DFT results

Within r²SCAN+rVV10, CaAuBi in P6$_{3}$mc is found to have a net moment of 0.00 μB/atom. YZrCo$_{2}$Ge$_{4}$ in Immm was studied in DFT (r2SCAN), where its net moment equals 0.00 μB/atom. Within r²SCAN+rVV10, Hg2SnCl6 in I-4 is found to have a net moment of 0.00 μB/atom. MgHf4C3 in R-3m was studied in DFT (r2SCAN), where its net moment equals 0.00 μB/atom. ScBe$_{4}$P$_{4}$ in P$\bar{3}$m1 was studied in DFT (r2SCAN), where its net moment equals 0.00 μB/atom. Within r²SCAN+U+rVV10, HgMnBr$_{4}$ in R$\bar{3}$m (remark: the magnetic order is undecided) is found to have a net moment of 0.83 μB/atom. Within DFT (r2SCAN), NaMgBO$_{3}$ in C2/c is found to have a net moment of 0.00 μB/atom. Within DFT (r2SCAN), Sc$_{2}$RuAg$_{3}$ in P4/mmm is found to have a net moment of 0.00 μB/atom.